First-principles data

crystal & case & functional & remark & result \\
\hline
H_i in a-In-Ga-O (In:Ga = 2:1) & N = 180 atoms, sample 3, EF − E_CBM = 0, with respect to ½H2 & DD-PBE0 & a learned potential made the glass; not checked against measurements; includes a lasting rearrangement of the glass & defect formation energy at the lowest-energy site (q = -1, OH beside two trapped electrons) -0.07 eV \\
oxygen vacancy in amorphous In2O3 & N = 180 atoms, sample 2, EF − E_CBM = 0, with respect to ½O2 & r2SCAN meta-GGA & a learned potential made the glass; not checked against measurements; the neutral vacancy may ionise in a larger cell & min. E_f over sites (charge state 0) 2.42 eV \\
H_i in a-In-Zn-O (In:Zn = 1:1) & N = 162 atoms, sample 2, EF − E_CBM = 0, with respect to ½H2 & r2SCAN meta-GGA & a learned potential made the glass; not checked against measurements & min. E_f over sites (charge state +1) -1.46 eV; lowest formation energy over sites at charge -1, considering only hydride configurations at -1 1.01 eV \\
V_O defect in amorphous In-Ga-Zn oxide, In/Ga/Zn = 10/1/1 & N = 177 atoms, sample 3, EF − E_CBM = 0, with respect to ½O2 & HISS & a learned potential made the glass; not checked against measurements; corrected for the glass's own relaxation & min. E_f over sites (charge state +2) 1.69 eV \\
an O vacancy in amorphous In-Ga-Zn oxide (In:Ga:Zn = 2:3:1) & 174-atom sample no. 8, Fermi level at the conduction band minimum, against ½O2 & HISS & a learned potential made the glass; not checked against measurements & min. E_f over sites (charge state 0) 2.63 eV \\
a-In-Ga-Zn-O (In:Ga:Zn = 1:4:1) containing an H_i defect & N = 174 atoms, sample 8, EF − E_CBM = 0, with respect to ½H2 & HISS & a learned potential made the glass; not checked against measurements & min. E_f over sites (charge state +1) -0.44 eV; lowest formation energy over sites at charge -1, considering only hydride configurations at -1 0.17 eV \\
a-In-Ga-Zn-O (In:Ga:Zn = 5:1:6) containing an H_i defect & N = 162 atoms, sample 2, EF − E_CBM = 0, with respect to ½H2 & HISS & a learned potential made the glass; not checked against measurements & min. E_f over sites (charge state +1) -0.76 eV; lowest formation energy over sites at charge -1, considering only hydride configurations at -1 0.34 eV \\
H_i in a-Ga-Zn-O (Ga:Zn = 1:2) & N = 156 atoms, sample 6, EF − E_CBM = 0, with respect to ½H2 & HSE06 hybrid DFT & a learned potential made the glass; not checked against measurements & min. E_f over sites (charge state +1) -0.55 eV; lowest formation energy over sites at charge -1, considering only hydride configurations at -1 -0.18 eV \\